DFT results

MgN2Si (R3m, #160), same cell size and shape as MgGeN2 by DFT-PBEsol → mean distance to the closest neighbouring atom 1.826 angstrom, average distance from the Si site to its first coordination shell 1.661 angstrom
In (I-43d, #220) by DFT (r2SCAN) → mean distance to the closest neighbouring atom 3.194 angstrom, lattice parameter along the a axis 6.829 angstrom, mean In-site bond distance (CN = 8) 3.194 angstrom
NbO8Ti3 (C2/m, #12), -3% biaxial (001) strain at constant perpendicular cell length by DFT-PBEsol → mean distance to the closest neighbouring atom 1.934 angstrom, shortest bond length from Ti to its first coordination sphere 1.924 angstrom, d_max from Ti to its first coordination shell 1.953 angstrom
ordered CdS0.75Se0.25 (Amm2, #38), +3% axial strain along [010] at fixed cross-section by DFT-PBE → mean distance to the closest neighbouring atom 2.609 angstrom, shortest bond length from Cd to its first coordination sphere 2.596 angstrom, d_max from Cd to its first coordination shell 2.694 angstrom